First-principles data

According to DFT-r2SCAN, cubic CaLaNi4 in F-43m has an unscreened intraband plasma energy of 3.20 eV, a lowest plasmon energy of 9.98 eV, a −ε′/ε″ (633 nm) of 0.17, an αs (opaque sample) of 41 %, a fraction of daylight transmitted by a 10-nm-thick film of 26 % and a mean interband ε″ (800–2500 nm) of 45. According to DFT-r2SCAN, rhombohedral Pd2PtAg in R-3m has an unscreened intraband plasma energy of 6.26 eV, a minimum principal-axis bare plasma energy ħω_p,min of 5.21 eV, a −ε′/ε″ (633 nm) of 0.71, an αs (opaque sample) of 28 %, a fraction of daylight transmitted by a 10-nm-thick film of 24 % and a width of the energy range where the principal components of Re ε differ in sign of 0.00 eV.